DFT results

perovskite SrTiO3:La,Al (1 La_Sr + 1 Al_Ti per 4 f.u.) (lowest in energy of the configurations sampled, (001) film biaxially strained by +2%, P1 structure, pseudocubic setting a ≤ b) was studied in r2SCAN+rVV10 (remark: not checked against measurements; for one orientation of the dopants), where its lattice constant a equals 3.943 Å, its lattice constant b equals 3.943 Å, its lattice constant c equals 3.816 Å, its volume per formula unit equals 59.31 Å³, its mean bond angle at the anions that join octahedra equals 170.0 degrees and its largest deviation of a cell angle from 90° equals 0.1 degrees.
Within r2SCAN, an H atom (neighbours Zn at 1.68 Å (which has 3 O), Zn at 1.74 Å (4 O); nearest O at 2.38 and 2.44 Å) with the most spin in its sphere at an O vacancy holding two H (charge +1; as two H on metals; the missing O was bonded to 2 In and 2 Zn; nearest metals In at 2.0 Å, In at 2.2 Å, Zn at 2.2 Å, Zn at 2.3 Å and Ga at 3.4 Å) in amorphous InGaZnO4 of low density (5.24 g/cm³) (remark: a learned potential made the glass; this form is never the stable one in HSE06) is found to have an isotropic ¹H hyperfine coupling of 625 MHz, a principal ¹H hyperfine value (smallest in size) of 624 MHz, a principal ¹H hyperfine value (middle in size) of 624 MHz and a principal ¹H hyperfine value (largest in size) of 628 MHz.
Within r2SCAN on r2SCAN+rVV10 geometries, a surface O atom (bonded to Si, and to Si of the adsorbate; 0.3 Å below the adsorbate-free surface's top heavy atom) beside the adsorbed product of the step O-H* + SiMe3Cl → O-SiMe3* + HCl on silanol-terminated SiO2 (α-cristobalite, (101) face) with 4.9 single ≡Si–OH sites per nm² (adsorbate coverage of 0.61 per nm²) (remark: the product may have lower forms) is found to have a Bader charge of O (ground state) of -1.64 e and a Bader charge of O (with the core hole, counting its charge) of -0.92 e.
SiPh(OMe)3 adsorbed on hydroxylated anatase TiO2(001), with 4.7 terminal OH per nm² (coverage 0.39 per nm², intact) was studied in HSE06-D3//r2SCAN+rVV10 (remark: not checked against measurements; the real surface's reconstruction is left out), where its adsorption energy (negative if bound) equals -1.63 eV.
A substitutional C atom next to a substitutional S atom in diamond cubic Si (space group Fd-3m, cubic) (q = 0) was studied in r2SCAN (remark: such values missed their lab check; one k-point can split like atoms by about 0.3 eV; the frozen core may make Si's shifts 10 to 20% too large), where its initial-state Si 2p binding-energy shift from the perfect crystal (mean over 3 atoms 2.6 Å from the defect's centre) equals 0.13 eV, its initial-state Si 2p binding-energy shift from the perfect crystal (mean over 3 atoms 3.2 Å from the defect's centre) equals 0.88 eV, its initial-state Si 2p binding-energy shift from the perfect crystal (mean over 2 atoms 3.8 Å from the defect's centre) equals 0.00 eV, its initial-state Si 2p binding-energy shift from the perfect crystal (mean over 3 atoms 4.7 Å from the defect's centre) equals -0.28 eV, its initial-state Si 2p binding-energy shift from the perfect crystal (mean over 3 atoms 5.1 Å from the defect's centre) equals 0.07 eV and its initial-state Si 2p binding-energy shift from the perfect crystal (mean over 2 atoms 5.4 Å from the defect's centre) equals -0.17 eV.
the reaction N2H4* → NH2NH* + H* on Ru(0001) precovered with 1.9 (Cp) per nm² (1.59 nm² cell) was studied in harmonic transition-state theory on RPBE//rev-vdW-DF2, where its log10 of the forward rate constant in s⁻¹ (200 °C) equals 7.9, its log10 of the forward rate constant in s⁻¹ (300 °C) equals 8.9, its log10 of the forward rate constant in s⁻¹ (400 °C) equals 9.6 and its log10 of the backward rate constant in s⁻¹ (300 °C, per site at unit coverages) equals 1.5.
Within r2SCAN ΔSCF on r2SCAN+rVV10 geometries, an S atom (in ClOS; bonded to O and Cl, and to O of the surface; accepting an H bond from O) of reacted SOCl2 (split into ClO2S (with O from the slab, on Hf) and Cl (on Hf)) on a-HfO2 (6.7 OH/nm²) (adsorbate coverage of 0.84 per nm²) (remark: not checked against measurements; one small patch, and a learned potential made the glass; other products may be lower) is found to have an initial-state part of the S 2p3/2 shift (relative to S bonded to O and 2 Cl in gaseous SOCl2) of -1.53 eV.
Interstitial H next to interstitial H in alpha-Al2O3 (space group R-3c) (charge +1, spin 1/2, about C1 symmetry, nucleus: O with 4 Al at 1.88 to 2.01 Å and 1 H at 1.93 Å, 1.93 Å from the atom with the most spin) was studied in HSE06 (remark: this charge is never the stable one), where its isotropic ¹⁷O hyperfine coupling a equals -36.6 MHz, its axial ¹⁷O hyperfine coupling b (A∥ = a + 2b) equals -11.3 MHz, its quadrupole coupling eQVzz/h of ¹⁷O equals 2.17 MHz, its field-gradient asymmetry η equals 0.68, its net spin on the atom (in its Voronoi cell) equals 0.062 electrons and its net s spin on the atom (in its PAW sphere) equals 0.004 electrons.
Within LAK, LaIr2Si2 (space group I4/mmm) (r2SCAN structure) is found to have a mean Fermi velocity of 6.72 ×10⁵ m/s.
the (0001) surface of GaN, three quarters of its topmost gallium atoms capped by OH and the remainder by H2O, following adsorption of 7.6 HCl per square nanometer (1.05 nm² slab cell) was studied in r2SCAN+rVV10 (remark: a rebuilt layer, which a real surface needn't reach; the polar slab has an unscreened field; the starting surface has a lower form), where its mean Bader charge before the modification (surface O bonded to 1 H of the added atoms) equals -1.26 e and its mean Bader charge after the modification (surface O bonded to 1 H of the added atoms) equals -1.28 e.
Within rev-vdW-DF2, cyclo[CH2CH2CHCHCH]* → CpH* + H* on Si-terminated NiSi2(111) (remark: this method missed its lab check; the barrier may be too low, as DFT didn't follow the whole path) is found to have an activation barrier from the adsorbed reactant of 1.08 eV.